Computed values

ZnMnCr2F8 (100) (C2/m), 10.2-Å-thick slab by vdW-DF2 (remark: not the ground state) => maximum spin magnetic moment on a single atom 4.541 Bohr magnetons
CuNa2F4 (010) (P2_1/c), 4.6-Å-thick slab by DFT (PBEsol) => maximum spin magnetic moment on a single atom 0.685 Bohr magnetons
GdKS2 (R-3m), nitrogen atom occupying a sulfur lattice site, N doping level: 12.5% by DD-RSH-CAM (remark: doubtful) => maximum spin magnetic moment on a single atom 6.957 Bohr magnetons
AlOs, film, in (110) orientation,, ≈11 Å thick, Os → Fe substitution at the outermost Os sites by hybrid DFT (HSE06) => maximum spin magnetic moment on a single atom 2.970 Bohr magnetons
AlPrH6 (11-20) (R-3m), 6.3-Å-thick slab by DFT (r2SCAN) => maximum spin magnetic moment on a single atom 1.844 Bohr magnetons
MnN4H8Cl2 (C2/m) by DFT (r2SCAN) => maximum spin magnetic moment on a single atom 4.443 Bohr magnetons
CuFeO3 (0001) (R-3), 13.6-Å-thick slab by LDA+U (remark: not the ground state) => maximum spin magnetic moment on a single atom 3.497 Bohr magnetons
Eu2PI (R-3m) by hybrid DFT (HSE06) => maximum spin magnetic moment on a single atom 6.913 Bohr magnetons